DFT results

Crystal	System	Theory	Remark	I_IR per cell (E ⊥ surface) [km/mol]
SiO2(101) (α-cristobalite, 4.9 single silanols/nm²)	band of the Si-O stretch of O bonded to Ge and Si (mixed with the Ge-O stretch of O bonded to Ge and Si; one mode per cell) at the reacting site after the step Ge-O-H* + Hf(NMe2)4 → Ge-O-Hf(NMe2)3* + HNMe2 (earlier: GeCl4 binds at O-H and loses Cl as HCl, then H2O replaces the grafted group's Cl with OH, releasing HCl (three times)), simulation cell of 1.6 nm²	rev-vdW-DF2	not checked against measurements; the product may have lower forms	220